Simulation summary

formula & symmetry & case & method & remark & result & expt. \\
\hline
(010)-oriented monoclinic Al2InSb3 surface & #9 & film 6.7 angstroms in thickness & HLE17 & - & calculated minimum direct band gap 0.987 eV & - \\
Sb2Se3 & P21/c & sheet, 1 layer & TM & - & CBM depth below vacuum 3.75 eV & Sb2Se3 (Pnma): electron affinity 4.15 eV \\
Rh2Ge & - & film with its surfaces parallel to the (100) planes, with a thickness of about 11 Å & HSE06 hybrid DFT & - & electron work function 4.56 eV & - \\
orthorhombic GaAu2Mn & #47 & neutral antisite gallium on the manganese sublattice, 32-atom supercell, elemental reference states & r2SCAN meta-GGA & - & E_f 0.79 eV & - \\
monoclinic CdK2AsH & #11 & neutral cadmium self-interstitial, 30-atom supercell, elemental reference states & HSE06 hybrid DFT & - & E_f 1.76 eV & - \\
orthorhombic VCu3S2Te2 & #35 & neutral antisite copper on the sulfur sublattice, calculated in a cell of 32 atoms & r2SCAN meta-GGA & - & mean outward NN displacement Δr around the defect 0.075 Å; maximum host-atom displacement 0.136 Å & - \\
trigonal Al2Zr8C3N3 & #164 & neutral antisite carbon on the nitrogen sublattice (site 1 of 2), calculated in a cell of 48 atoms & r2SCAN+rVV10+SOC & - & density of states within about 0.4 eV of the Fermi energy 0.259 states/eV per atom & - \\
(11-20)-oriented trigonal Co3RhIr2 surface & #156 & film 5.3 angstroms in thickness & vdW-DF-C09 & - & total magnetic moment per atom 0.93 μ_B/atom & - \\
orthorhombic MoNbS4 & #59 & 2D slab, 1 ML & MS-PBEl & - & density of states within about 0.2 eV of the Fermi energy 0.434 states/eV per atom & - \\
(100)-oriented orthorhombic In3Ca2 surface & #43 & film 8.1 angstroms in thickness & HSE06 hybrid DFT & - & calculated band gap 0.00 eV & - \\
gamma-copper molybdate & - & nitrogen substitutional on oxygen (site 6 of 12), on 1 of 24 sublattice sites & evGW0@r2SCAN & - & calculated highest occupied to lowest unoccupied eigenvalue gap 1.385 eV & - \\
rhombohedral Cr3RhS6 & #148 & tin substitutional on chromium (site 2 of 2), on 1 of 9 sublattice sites & DFT (PBEsol) & - & density of states within about 0.4 eV of the Fermi energy 0.324 states/eV per atom; degree of spin polarisation around EF 0.25 %; total spin magnetic moment of the cell 5.219 μ_B; largest local spin magnetic moment μ_spin 2.560 μ_B & - \\
(11-20)-oriented rhombohedral HgNa2K2As2 surface & #166 & film 5.3 angstroms in thickness & r2SCAN meta-GGA & - & CBM depth below vacuum 1.89 eV & - \\
Pd7Sn & Fm-3m & As substituting for Sn, 1 in 4 & r2SCAN meta-GGA & - & lattice parameter a 7.897 Å; ⟨d⟩ from the doped site to its 12 NNs 2.766 Å; per-atom volume change ΔV/V0 -0.832 % & - \\
HfCo4Ga3 & P4/mmm & W substituting for Hf, 1 in 4 & MACE-MPA-0 (machine-learned potential) & - & substitution energy 1.49 eV & - \\
tetragonal In8AgCa2 & #123 & neutral indium self-interstitial, calculated in a cell of 44 atoms & r2SCAN meta-GGA & doubtful: the result may have an error that comes from the set-up or the analysis & maximum host-atom displacement 2.335 Å & - \\
SrZnOTe & P21 & In substituting for Zn, 1 in 8 & DFT (PBEsol) & - & substitution energy 1.22 eV & - \\
tetragonal manganese mononitride & - & nickel substitutional on manganese, on 1 of 16 sublattice sites & DFT (PBEsol) & - & substitution energy 1.60 eV & - \\
monoclinic PdIrLa4Te2 & #10 & neutral vacant lanthanum site (next to 1 Ir, 2 Pd and 3 Te), calculated in a cell of 32 atoms & HSEsol & - & density of states within about 0.4 eV of the Fermi energy 0.514 states/eV per atom & - \\
(10-10)-oriented hexagonal CuY3Mg3Si2 surface & #189 & film 12.4 angstroms in thickness & HSE06 hybrid DFT & doubtful: it includes the strain energy of another functional's geometry & surface energy γ 1.36 J/m² & - \\
tetragonal Li16Au3Cu & #87 & - & WC & doubtful: it includes the strain energy of another functional's geometry & E_f -0.21 eV atom⁻¹ & - \\
orthorhombic ZnHgTe2 & #31 & - & HSE06 hybrid DFT & - & E_f -0.44 eV atom⁻¹ & - \\
Sr2CoReO6 & P21/c & - & r2SCAN+rVV10 & not the ground state & largest local spin magnetic moment μ_spin 2.568 μ_B & - \\
cubic CuBaAs & #198 & calcium substitutional on barium, on 1 of 16 sublattice sites & r2SCAN meta-GGA & - & substitution energy 0.32 eV & - \\
orthorhombic Ag3Ti3Hf3HgMg2 & #35 & - & rev-vdW-DF2 & - & density of states within about 0.4 eV of the Fermi energy 0.678 states/eV per atom & - \\
trigonal TiZr3SeTe7 & #156 & neutral vacant zirconium site (site 3 of 3), 36-atom supercell, elemental reference states & r2SCAN+SOC & doubtful: it includes the strain energy of another functional's geometry & E_f 5.24 eV & - \\
(110)-oriented tetragonal CuY2La surface & #123 & film 9.9 angstroms in thickness & vdW-DF-C09 & - & density of states within about 0.2 eV of the Fermi energy 1.233 states/eV per atom & - \\
orthorhombic Ga2In2Te3S & #42 & - & MS1 & doubtful: the cell and its end members may not have kept one structure & mixing energy relative to InGaTe2 and InGaS2 in the I4/mcm structure 12.43 meV atom⁻¹ & - \\
AuGeTe4 & - & film with its surfaces parallel to the (100) planes, around 10 Å in thickness, indices relative to the ordered structure's axes, outermost Te exchanged for Se & DFT-LDA & doubtful & density of states within about 0.2 eV of the Fermi energy 0.450 states/eV per atom & - \\
tetragonal titanium trialuminide & #139 & rhenium substitutional on titanium (site 1 of 2), with 25% rhenium & DFT (PBEsol) & - & density of states within about 0.4 eV of the Fermi energy 0.463 states/eV per atom & - \\
tetragonal SnPd7Ge2 & #139 & - & PET-MAD-S 1.6 (machine-learned potential) & - & E_f -0.51 eV atom⁻¹ & - \\
CaAuAs & P63mc & (11-20) surface, 4.4 Å film & DFT (PBEsol) & - & CBM depth below vacuum 3.64 eV & - \\